DFT results

## RbCdInI5Br (P1)
DFT-r2SCAN results
mass per unit volume: 4.298 g/cc
⟨d_NN⟩: 2.927 Å
unit cell dimension a: 7.478 Å
unit-cell parameter b: 7.484 Å
c-axis length: 8.069 Å
Br–neighbour distance averaged over the 2 closest atoms: 2.782 Å

## Pd2Ni (I4/mmm), (001) surface, 10.9 Å film
PBEsol+DMFT results
maximum PM-phase persistent d-shell moment: 0.723 μ_B
maximum equal-time d-shell moment: 1.059 μ_B
quasiparticle mass enhancement 1/Z: 2.146

## Sc3Pd2Ni (P-3m1), (10-10)-oriented surface, 3.9 Å film
DFT-HSE06 results
WF: 2.89 eV

## InAl2P2Sb (I-4m2), (100)-oriented surface, 6.2 Å film
DFT-HSE06 results
EA: 4.71 eV